Computed values

EuI₂ (space group Pnma, orthorhombic) / HSE / largest spin moment on one atom 6.984 μB
ZnGeO3 (space group Pnma), P substituting for O (4-fold site), 1 in 24 / r²SCAN / net spin moment of the cell 1 μB / largest spin moment on one atom 0.345 μB
MnGaGe (space group P4/nmm, tetragonal), germanium-site niobium (Nb_Ge), 1/8 substitution / GGA-PBEsol / density of states within about 0.4 eV of the Fermi level 0.536 states/eV per atom / spin polarisation near the Fermi level -35.63 % / net spin moment of the cell 11.51 μB / largest spin moment on one atom 2.002 μB
Pt₈Al₂Si (space group P1̄, triclinic), platinum-site copper (Cu_Pt) (10-fold site), 1/24 substitution / r²SCAN / density of states within about 0.4 eV of the Fermi level 0.383 states/eV per atom
In₂Sb₄Te₉ (space group Cm, monoclinic), free-standing 2D crystal, number of layers: 1 / vdW-DF (remark: doubtful) / ionization energy 5.1 eV
Co₅Ga (space group C2/m, monoclinic) / HSE / density of states within about 0.4 eV of the Fermi level 0.288 states/eV per atom / spin polarisation near the Fermi level -20.07 % / largest spin moment on one atom 2.185 μB
VPt₈ (space group I4/mmm, tetragonal), (110) slab, 5.9 Å slab / HSE / density of states within about 0.2 eV of the Fermi level 0.551 states/eV per atom
Pt₅Cu (space group P4/mmm, tetragonal), neutral oxygen interstitial defect (Oᵢ), simulation box of 24 atoms / HISS / density of states within about 0.4 eV of the Fermi level 0.840 states/eV per atom
CuAuSn (space group F4̄3m, cubic), (110) slab, 8.6 Å slab / HSEsol (remark: doubtful) / work function 4.6 eV
ordered SnGe₀.₅Si₁.₅N₄ (space group Cc, monoclinic) / r²SCAN (remark: doubtful) / hole mass (harmonic mean over directions) 1.504 m_e
Ti₄NiPt₃Ge₄ (space group P4̄3m, cubic) / GGA-PBEsol / longitudinal speed of sound in a polycrystal 5.247 km/s / transverse speed of sound in a polycrystal 2.731 km/s / elastic Debye temperature 356.4 K
Li₃SbNi₂O₆ (space group C2/m, monoclinic), (010) slab, 13.4 Å slab / r²SCAN / net moment 0.3 μB/atom